With optB88-vdW, we obtain for GeBiTe3 (R-3) a ΔHf of -0.16 eV per atom.
Calculations on Zn3TeN4 (I-42m, tetragonal) with DFT (r2SCAN) yield a ΔHf of 0.14 eV per atom.